Simulation summary

crystal & space group & theory & result \\
\hline
Ag3 Cu1 Mg4 Sb4 & Cc, #9 & r²SCAN & crystallographic density Dx 6.20 g/cm³; decomposition energy ΔEd (compound minus competing phases) 37 meV/atom; cohesive energy of the solid 2.72 eV atom⁻¹ \\
Co1 Mg20 O21 & P-3m1, #164 & r²SCAN+U & crystallographic density Dx 3.74 g/cm³; decomposition energy ΔEd (compound minus competing phases) 1 meV/atom \\